Computed values

antiparallel bilayer of H-WTe2 on HfS2 in AbC BaB stacking, sites lettered from the bottom, anions in capitals, strained to a common lattice | rev-vdW-DF2 (remark: not checked against measurements; rough, as the gap is nearly or fully closed; sensitive to the choice of valence shells) | energy relative to AbC AcA stacking 32.27 meV per unit cell | vdW gap d_vdW (atomic plane to atomic plane) 3.315 Å